1. aqueous SiF3-SiH3 + H2O reaction assisted by H3PO4 (Si–Si cleavage in a cluster model of silicon), 3 additional explicit water molecules, 1 M etchant, associative mechanism: ωB97M-V/SMD//B3LYP-D4 (remark: this method missed its lab check) Δ‡G at 25 °C (greatest increase from the reactants or any preceding local minimum) 118.5 kJ/mol, log10 of the Eyring rate constant per bond (s⁻¹) at 25 °C and 1 M etchant -8.0, log k2 (Eyring, per bond, k2 in M⁻¹ s⁻¹, 25 °C, infinite dilution) -8.0
2. H interstitial near the Al2O3–Si(001) interface, 7.9 Å into the Si from interface 2, the lower (001) face of Si against Al2O3, bonded to 2 Si at charge +1, bonded to 1 Si at charge -1, Fermi level at the VBM of Si, against H2 molecules: HISS (remark: one site in one model; its depth differs with its charge; not checked against measurements) E^f (q = +1) 0.71 eV
3. amorphous oxide of In and Ga in the atomic ratio 1:1, O atom (bonded to 3 In; 3.08 Å from the defect) at an O vacancy holding two H (charge 0; as two H on metals; the missing O was bonded to 2 In and 1 Ga; nearest metals Ga at 1.7 Å, In at 2.2 Å, In at 2.2 Å, In at 3.6 Å and Ga at 3.7 Å): r²SCAN (remark: not checked against measurements; a learned potential made the glass; with the core hole its sign may differ) O 1s XPS binding energy shift (initial-state approximation) referenced to the mean of all O sites in the defect-free film -0.26 eV, initial-state ΔBE(O 1s) vs. the same atom without the defect 0.04 eV
4. fluorinated monoclinic HfO2(001) with 7.6 × 10¹⁴ bridging F atoms/cm², F atom (bonded to 2 Hf of the surface) of reacted F2 (split into 2 × F (on Hf)), coverage = 0.95/nm2: r²SCAN on r²SCAN+rVV10 geometries (remark: one of several forms of this termination; the surface is metastable, as it has a lower form; other products may be lower) Bader charge on F in the ground state -0.73 e, q_Bader(F) with the core hole (hole charge included) 0.01 e, adsorbate's uptake of Bader electrons in response to core ionisation (overstates the charge transfer) 0.26
5. SiO2 on polar-face GaN, Ga atom (bonded to 2 N at 1.95 to 1.98 Å and 1 Si at 2.44 Å; 2.3 Å from the defect's centre; 0.3 Å into the GaN from the interface at the Ga face (0001) of GaN) at an N vacancy (charge +1; 1.3 Å into the GaN from the interface at the Ga face (0001) of GaN) in a stack: HSE (remark: one small model of the interface; atoms move off their sites) IAO partial charge on Ga in the ground state 0.56 e
6. Pt(111) (clean surface), ordered monolayer of the carboxylic acid C13H10O2 (R-COOH → RCOO* + ½ H2, R = biphenyl-4-yl): BEEF-vdW on rev-vdW-DF2 geometries (remark: not checked against measurements; a small difference, which magnifies errors) incremental reaction energy per added molecule (3.75 → 4.28 nm⁻², negative if exothermic) -0.5 eV, incremental reaction energy per added molecule (4.28 → 5.00 nm⁻², negative if exothermic) 0.8 eV
7. zinc-blende ZnS [F-43m], vacancy of S, net spin 0 μB at charge 0 and 1 μB at charge -1: HSE (remark: such barriers missed their lab check, and real ones can be far lower) electron capture barrier Eb (classical, CCD, initial charge state q = 0) 0.09 eV
8. SiCl3CH3 adsorbed on Co(0001): optB88-vdW//rev-vdW-DF2 (remark: the same calculation in rev-vdW-DF2 missed its lab check on binding energies) harmonic free energy of adsorption at 10 Pa and 200 °C 0.61 eV, harmonic free energy of adsorption at 10 Pa and 300 °C 0.84 eV, harmonic free energy of adsorption at 10 Pa and 400 °C 1.08 eV
9. surface reaction cyclo[CH(CH3)CH2CH2CH2CH2](ads) → cyclo[C(CH3)CH2CH2CH2CH2](ads) + H(ads) on Rh(100): r²SCAN+rVV10//rev-vdW-DF2 (remark: the same calculation in rev-vdW-DF2 missed its lab check) reaction barrier measured from the adsorbed reactant 0.55 eV, transition-state energy relative to the gas-phase reactant -0.43 eV
10. h-BN, Mg_B-N_B, at the measured lattice, charge +1, atom: N with 2 B at 1.37 to 1.39 Å and 1 Mg at 1.88 Å, 1.6 Å from the defect: r²SCAN ΔSCF (remark: such values missed their lab check) ΔBE(N 1s) vs. defect-free bulk -1.82 eV, N 1s initial-state CLS vs. defect-free bulk -1.77 eV, final-state relaxation contribution to the N 1s BE shift from the perfect-lattice value -0.05 eV
11. Si, Pt_Si-Na_i, charge +1, atom: Na with 9 Si at 2.50 to 2.79 Å and 1 Pt at 2.68 Å, part of the defect: HSE06 ΔSCF on r²SCAN geometries (remark: such values missed their lab check, which had only other elements; the ground state's spin is unsure; one k-point can split like atoms by about 0.3 eV) ΔEB(Na 1s) relative to Na_i (q = +1) -0.33 eV
12. AlN, Be_Al-Ge_Al, net charge 0 e: r²SCAN (remark: such values missed their lab check, which had only other elements) initial-state Al 2p core-level binding-energy shift relative to the perfect crystal, averaged over 2 atoms 2.7 Å from the defect center 0.01 eV, initial-state Al 2p BE shift vs. pristine bulk (one atom, 3.8 Å from defect center) -0.20 eV, initial-state Al 2p core-level binding-energy shift relative to the perfect crystal, averaged over 2 atoms 4.0 Å from the defect center -0.21 eV, initial-state Al 2p core-level binding-energy shift relative to the perfect crystal, averaged over 2 atoms 4.3 Å from the defect center -0.22 eV
13. fluorinated wurtzite ZnO(10-10) slab, 11.9 F per nm², O atom (bonded to C, and to Zn of the surface; accepting an H bond from O) of intact adsorbed acetylacetone (enol), coverage = 0.75/nm2: r²SCAN ΔSCF on r²SCAN+rVV10 geometries (remark: its lab check passed, but had no case like this; the surface is metastable, as it has a lower form; at best metastable, as a reacted form is lower; a bond of the surface opens) O 1s core-level binding energy (CLBE, from the surface's pre-adsorption vacuum level, aligned to one measured peak) 538.84 eV, oxygen 1s core-electron binding energy shift (ΔCEBE) from the same level in the substrate 1.67 eV, initial-state term of ΔEB(O 1s) relative to the substrate line 0.52 eV, final-state contribution to the O 1s core-level shift relative to the substrate peak 1.15 eV
14. low-density non-crystalline InGaZnO4 (mass density 5.24 g/cm³), O atom (neighbours Ga at 1.81 Å (which has 4 O), Zn at 1.87 Å (3 O), Zn at 1.98 Å (4 O)), pristine, quenched model 6, 1 eV broadening, energies calibrated against the measured ZnO peak: r²SCAN with a full core hole (remark: such values missed their lab check; a learned potential made the glass) photon energy at which the O K-edge absorption cross section first reaches 0.25 Mb 532.08 eV, centre of gravity of the oxygen K-edge X-ray absorption spectrum over 528–548 eV 538.48 eV, location of the 1st of 2 maxima in the O K-edge absorption cross-section 534.3 eV, hν at the 2nd of 2 O K-edge absorption maxima 536.1 eV
15. carbon on the oxygen site with added hydrogen near the interface of a-SiO2 on a-InGaZnO4, 6.7 Å into the a-InGaZnO4 from interface 2: HISS (remark: one site in one model; includes a wider rearrangement of the stack; an unsure charge correction; its depth differs with its charge; the passivant doesn't stay bonded at the defect; a nearby site is lower; a lower state of another sort isn't counted; not checked against measurements) binding energy of H relative to a free H atom (positive if bound), Fermi level at the VBM of amorphous InGaZnO4 5.76 eV, H binding energy with EF at midgap of a-InGaZnO4 (free-atom reference, positive = bound) 3.99 eV
16. Ta4N5 [I4/m], interstitial H, most stable site, H taken from H2 gas: RPBE on rescaled r²SCAN geometries (remark: not checked against measurements) E_sol (no ZPE) 1.33 eV, solution energy with zero-point vibrational energy (ZPVE) evaluated at the r2SCAN level 1.51 eV
17. sapphire (Al2O3), C_Al-Ca_Al, ground-state structure at each charge state q: DD-r²SCAN (remark: not checked against measurements) (0/-) acceptor level above the valence band 6.19 eV, pressure coefficient of the energy separation from the VBM up to the (0/-1) level 8 meV/GPa, pressure derivative of the (0/-1) level depth below the conduction-band minimum 42 meV/GPa
18. metal-ferroelectric-metal stack of (001)-oriented P4mm PbTiO3 and Au(001) electrodes at zero bias, film of 16 cation layers, bottom termination TiO2, top termination PbO, face-centred cubic Au electrodes matched to the film lattice, ideal abrupt interfaces, single-domain, P directed away from the bottom interface: r²SCAN+rVV10 (remark: not checked against measurements; the electrode is strained by up to 5.7%) normal component of the zero-field polarisation for the structure at the film's mid-thickness 77.0 μC/cm², D-field in the middle of the film 75.4 μC/cm², mid-film strain along the film normal, referenced to bulk with identical in-plane lattice constants -1.9 %
19. reaction of HF with H3O⁺ in water that breaks the Si-O bond of Si(CH2CH2CF3)(CH3)2-OSiH3 (cluster model of a silylated oxide or low-k film), 3 more waters included explicitly, 1 mol dm⁻³ etchant with its components already associated, proceeds directly with no adduct: ωB97M-V/C-PCM//B3LYP-D4 (remark: this method missed its lab check; the change with temperature is unreliable) per-bond log10 TST rate (rate in s⁻¹) for 1 M preassociated etchant at T = 80 °C -1.4
20. hexagonal Os [P6_3/mmc, no. 194], Al substituting for Os at the I2 intrinsic stacking fault on (0001): RPBE on r²SCAN geometries (remark: not checked against measurements; the reference site may not be converged) E_seg at the site nearest the fault plane, negative for binding -0.482 eV
21. Ga(C2H5)2F···HF precursor complex on the gas-phase protolysis pathway to Ga(C2H5)F2 + C2H6, multiplicity: singlet: PW6B95-D3(BJ)//ωB97X-D3(BJ) (remark: not checked against measurements) H − H(separated reactants) at 298 K -48.5 kJ/mol
22. gaseous SeH(OSiMe3), name: hydrido(trimethylsiloxo)selenium: ωB97M-V//ωB97X-D3(BJ) energy change on structural relaxation of the cation after vertical ionization -0.61 eV
23. RhAl [Pm-3m], Ta migration by the vacancy mechanism, on Al's site, paired with a vacancy of Al: PBEsol on r²SCAN geometries (remark: not checked against measurements; activation energies built on it missed their lab check) Em (3D) 3.38 eV, highest saddle-point energy for solute jumps, relative to the most stable solute–vacancy pair 3.38 eV
24. Si2CN4 [Aea2], Sn on C's site: r²SCAN with HSE06 band edges (remark: such peaks were too low in GaN) emission peak energy for radiative electron capture in charge state 0 1.55 eV